| crystal | space group | system | functional | remark | result |
|---|---|---|---|---|---|
| InSb2S4I | C2/m | - | HSE06+D3 | - | computed Eg (direct) 2.11 eV; computed Eg^SOC 1.97 eV; density 5.17 g/cc; decomposition energy (negative if stable) 19 meV per atom |
| Sc3AsTe2 | R-3m | - | PBEsol | - | γ (most stable face and termination) 0.73 J m-2; work function of the most stable termination of the lowest-energy surface 3.95 eV |
| CuCd2InS4 | Cm | - | derived from HSE06, and from the study of doping limits (r2SCAN, against HSE06's band edges) | - | energy difference between the n-type and p-type doping limits 0.78 eV |
| TiNiP | Pnma | - | OFR2 | - | density 6.23 g/cc; density of states at the Fermi level 0.65 per eV per atom |
| (1 1 1) pyrite-type iridium oxide surface | - | - | r2SCAN | - | adsorption energy E_ads of H at the r2SCAN level -1.07 eV; DFT-r2SCAN CH3 adsorption energy 0.08 eV; ΔE(H*) − ΔE(CH3*) computed with r2SCAN -1.15 eV |
| Sr3Cu2In3 | C2/m | - | r2SCAN | - | G-modulus 18 GPa; Young's modulus E 46 GPa |
| RbMoO2(AsO4) | Fddd | (1 1 1) facet | r2SCAN | - | VBM depth below vacuum 7.14 eV |
| PbSb2Te4 | R-3m | neutral Te-site vacancy | r2SCAN+rVV10 | - | net moment change per monovacancy (ΔM_vac) 0.00 Bohr magnetons |
| sodium lanthanum titanate (NaLaTi2O6) | R3 | - | r2SCAN | - | formation energy per atom -3.31 eV/atom |
| Cr4Sn3Ru(PO4)8 | Cm | - | r2SCAN+U | the magnetic order is undecided | maximum magnetic moment on an individual atom 3.00 Bohr magnetons; Js 0.29 T; spin polarization ratio at the Fermi energy (absolute value) 100 %; ferromagnetic stabilization energy relative to the lowest competing magnetic order 1 meV per magnetic atom |
| (10-10) Hf2NiAl3 surface | P63/mmc | - | r2SCAN | - | work function Φ 3.87 eV |
| Ba4O3 | Pm-3m | - | r2SCAN | - | G-modulus 31 GPa; Young's modulus E 78 GPa |